DFT-r2SCAN run on Ga5P4Sb [No. 82], using the In5P4Sb cell parameters finished: mean nearest-neighbour distance = 2.571 Å, average Ga-site bond length (4 nearest neighbors) = 2.614 Å
rSCAN run on scandium aluminum nitride (Sc3AlN4) [No. 221], +4.5% equibiaxial strain in (001) finished: average volume per atom = 11.4 Å³/atom